First-principles data

SevenNet-l3i5 (machine-learned potential) gives Nb5Ti (space group Cmmm, #65) (remark: doubtful: it relaxed to a cell whose proportions differ from the given one's by over 8%) a V/N of 18.1 Å³ per atom.

PET-OMat-S (machine-learned potential) gives Au2SiSe3 (space group Cc, #9) a Voigt–Reuss–Hill shear modulus of 11.38 GPa, a VRH Young's modulus of 27.16 GPa, a ν_VRH of 0.193, an isotropic aggregate VP of 2.093 km/s, a transverse elastic wave velocity in the polycrystal of 1.291 km/s and a θD from elastic constants of 141.8 K.